Task: estimate the r²SCAN+rVV10 result for a polar o-phase (Pca21) Hf0.5Zr0.5O2 (011) film with 8 layers of metal ions and vacuum on both sides (polar axis c, Hf and Zr in alternate planes, with 2 × (F⁻ added on the positive face and O replaced by F on the negative face) per 37 Å² cell, faces named by its polarization as cut) (remark: not checked against measurements; the film left that phase as it relaxed, and what it became depends on the search).
Answer: average metal–fluorine bond distance for F bonded to 2 cations at the negatively poled surface 2.21 Å, mean net atomic charge from Bader analysis for fluorine bonded to 2 cations on the face at the negative end of the polarisation -0.78 e, average metal–oxygen bond distance for O bonded to 3 cations at the negatively poled surface 2.11 Å and mean net atomic charge from Bader analysis for oxygen bonded to 3 cations on the face at the negative end of the polarisation -1.29 e

Task: estimate the r²SCAN+rVV10 result for a vacuum-separated HfO2 (001) slab containing 6 cation layers and constructed from the monoclinic structure (space group P21/c) (with 1 HF taken up on each face per 26 Å² cell) (remark: not checked against measurements).
Answer: average bond length d_avg of surface F coordinated to 2 metal atoms 2.12 Å, average Bader charge of surface F_2c -0.75 e, average bond length d_avg of surface O coordinated to 2 metal atoms 1.98 Å, average Bader charge of surface O_2c -1.22 e, average bond length d_avg of surface O coordinated to 3 metal atoms 2.10 Å and average Bader charge of surface O_3c -1.31 e

Q: What does r²SCAN+rVV10 give for a t-ZrO2 (001) slab in vacuum (P42/nmc, 6 cation layers) (indexed on a 3.6 × 3.6 × 5.2 Å cell, with 2 HF taken up on each face per 26 Å² cell) (remark: not checked against measurements; it may have no barrier to the lower form; only metastable)?
A: The average bond length d_avg of surface F coordinated to 2 metal atoms is 2.15 Å, the average Bader charge of surface F_2c is -0.79 e, the average bond length d_avg of surface O coordinated to 2 metal atoms is 1.98 Å, the average Bader charge of surface O_2c is -1.22 e, the mean surface M–(μ_2-OH) distance is 2.14 Å and the average Bader charge of surface OH bonded to 2 cations is -0.65 e.